Calculated properties

DFT-r2SCAN gives melt-quenched amorphous Si35.7Ba2.9Al2.5O20.6N38.3 (remark: a learned potential made the glass) a static dielectric constant of 8.28. DFT-r2SCAN gives amorphous Al54Mg46 oxide (remark: a learned potential made the glass) a static dielectric constant of 8.63.